Simulation summary

| formula | space group | case | functional | remark | result |
|---|---|---|---|---|---|
| gaseous HfCl3(NEt2) | - | name: trichloro(diethylamido)hafnium | binary-encounter-Bethe (BEB) theory on G0W0 levels//ωB97X-D3(BJ) | not checked against measurements | electron-impact ionization rate coefficient (Maxwellian electrons, kT = 2 eV) 5.4e-16 m³/s; electron-impact ionization rate coefficient (Maxwellian electrons, kT = 3 eV) 5e-15 m³/s; electron-impact ionization rate coefficient (Maxwellian electrons, kT = 5 eV) 3.6e-14 m³/s; electron-impact ionization rate coefficient (Maxwellian electrons, kT = 10 eV) 1.9e-13 m³/s |
| bare Rh(111) | - | gain peak (mostly the symmetric C-H stretch of CH3 bonded to Al) in the infrared difference spectrum (after less before, reacting groups only, field normal to the surface, 20 cm-1 line width) of the step AlMe3 → AlMe2* + Me*, 1.0 nm² cell | r2SCAN+rVV10 | such values missed their lab check in r2SCAN+rVV10; the product may have lower forms | harmonic wavenumber 3005 cm-1 |
| SnSSe/HfSe2 heterobilayer (top/bottom) in AbC/AcB stacking, upper layer S-Sn-Se bottom to top | - | registry given bottom first, anions in caps, strained to a shared lattice constant a | optB86b-vdW | not checked against measurements; rough, as the gap is nearly or fully closed | valence band maximum relative to the vacuum above -5.353 eV; conduction band minimum relative to the vacuum above -5.256 eV |
| Ge4Se3S | P-1 | Cr on Ge's site, an ordered alloy, on the 2i site with 1 S + 2 Se neighbours at a mean 2.53 Å, in the growth that favours it most, with chemical potentials relative to the elements of -1.76 eV for Cr and 0 eV for Ge | r2SCAN+rVV10 with HSE06 band edges | the defect may not keep this charge in a larger cell; not checked against measurements | formation energy with Fermi level at valence band top (charge -2) 4.37 eV |
| p(2×2) asymmetric-dimer phase of clean Si0.5Ge0.5(100) | - | F atom (in F3Si; bonded to Si; one of 3 alike) of reacted SiF4 (split into F3Si (on Ge) and F (on Si)), surface coverage 0.82 nm⁻² | PBEsol ΔSCF on r2SCAN+rVV10 geometries | its lab check passed, but had no case like this; one random arrangement of the alloy; other products may be lower | core-level F 1s binding energy (from the vacuum level of the adsorbate-free surface, calibrated to one measured line) 691.56 eV |
| HfO2/SiO2 on Si(110) | - | Si dangling bond (backed by three Si, a centre of the Pb family) with added H near the interface, 0.6 Å into the Si from interface 4, the lower (110) face of Si against SiO2 | r2SCAN meta-GGA | one site in one model; a lower structure may be missing; the same calculation in HSE06 missed its lab check | binding energy (positive if bound) relative to a free H atom (charge 0 before and after) 3.43 eV; binding energy (positive if bound) relative to a free H atom (Fermi level at the VBM of Si) 3.43 eV; binding energy (positive if bound) relative to a free H atom (Fermi level at mid-gap of Si) 3.43 eV; binding energy (positive if bound) relative to a free H atom (Fermi level at the CBM of Si) 3.32 eV |
| alpha-aluminum oxide | R-3c | Ag in an interstitial position (Ag(i)), spin state with total moment 0 μB for defect charge +1 and 1 μB for defect charge 0 | HISS + one-dimensional multiphonon theory with HSE06 coupling | the same atoms are lower as another defect; one charge is never the lowest (negative U); from an extrapolated curve; near or past the s-wave limit, so it only shows fast capture; such values missed their lab check badly, and real capture can be far faster | direct multiphonon capture cross-section at 300 K (electron capture at charge +1) 1.8e-12 cm² |
| monoclinic IGZO | P2/m | Ir dopant on a Ga site (Ir(Ga)), Ga and Zn ordered in rows, charge 0, spin 1, about Cs symmetry, nucleus: Ga with 5 O at 1.91 to 2.04 Å, 3.12 Å from the atom with the most spin | PBEsol on HSE06 geometries | - | quadrupole coupling eQVzz/h of ⁶⁹Ga 11.7 MHz; net spin on the atom (in its Voronoi cell) -0.002 electrons |
| α-cristobalite SiO2(101) with a single-silanol density of 4.9 × 10^14 cm⁻² | - | etch step (*O)3SiF + HF(g) + NH3(g) → (*O)2SiF2 + *OH + NH3(g) (HF breaking the Si-O back bond, with NH3 as the proton's relay), 1.63 nm² slab cell | ωB97M-V//r2SCAN+rVV10 | not checked against measurements | reaction energy (from the separated reactants to the separated products) 0.13 eV; reaction energy (from the separated reactants to the separated products, at the best site found) -0.42 eV; reaction energy (from the separated reactants to the adsorbed products, before desorption) -0.48 eV |
| *Al(CH3)2Cl2 → *Al(CH3)Cl2 + *CH3 on the Al-terminated (100) facet of NiAl | - | - | rev-vdW-DF2 | the barrier may be too low, as DFT didn't follow the whole path | Al-C distance in the transition state (breaking bond) 2.27 Å; magnitude of the transition state's imaginary frequency (rigid slab) 40 cm-1; net Bader charge on the adsorbate in the transition state -1.23 e; zero-point correction to the forward barrier 0.00 eV |
| 4H-silicon carbide | P63mc | Ir in an interstitial position (Ir(i)), 4H polytype, charge +2, spin 1/2, about Cs symmetry, nucleus: C with 4 Si at 1.87 to 1.98 Å and 1 Ir at 2.36 Å, 2.36 Å from the atom with the most spin | HSE06 hybrid DFT | this charge is never the stable one; sensitive to the k-mesh | isotropic ¹³C hyperfine coupling a 51.1 MHz; axial ¹³C hyperfine coupling b (A∥ = a + 2b) 10.5 MHz; net spin on the atom (in its Voronoi cell) 0.114 electrons; net s spin on the atom (in its PAW sphere) 0.008 electrons; net p spin on the atom (in its PAW sphere) 0.052 electrons |
| cubic carbon | Fd-3m | substitutional Al impurity complexed with a substitutional Sn impurity (Al(C)–Sn(C)), charge 0, spin 1/2, about Cs symmetry, nucleus: Sn with 6 C at 1.95 to 2.42 Å and 1 Al at 2.32 Å, part of the defect, 2.13 Å from the atom with the most spin | PBEsol on HSE06 geometries | - | net spin on the atom (in its Voronoi cell) 0.022 electrons |